Calculated properties

Calculations on InSc4N5 (space group R-3m) ((0001) biaxial strain, ε = +1.5%) with PBEsol yield a lattice constant a of 3.246 Å, a lattice constant c of 38.56 Å, a density of 5.163 g/cm³, a mean distance to the nearest neighbour of 2.262 Å, a shortest distance from N to its first shell of neighbours of 2.240 Å and a longest distance from N to its first shell of neighbours of 2.318 Å.
Calculations on PbTiCa2O6 (space group Amm2) with SevenNet-l3i5 (machine-learned potential) yield an energy of formation of -2.31 eV/atom.